Computed values

Crystal & System & Functional & Remark & O K-edge absorption cross section at the 1st of 3 peaks [Mb] & Absolute height of the 2nd of 3 peaks in the oxygen K-edge absorption spectrum [Mb] & O K-edge absorption cross section at the 3rd of 3 peaks [Mb] \\
\hline
InGaZnO4 (amorphous) & O atom (neighbours Ga at 1.88 Å (which has 4 O), Zn at 2.06 Å (6 O), Ga at 2.15 Å (5 O), In at 2.18 Å (5 O)), quenched, defect-free, sample ID 7, 1 eV broadening applied, energy calibrant: measured ZnO peak & LAK with a full core hole on r²SCAN geometries & not checked against measurements; a learned potential made the glass & 0.98 & 0.70 & 0.65 \\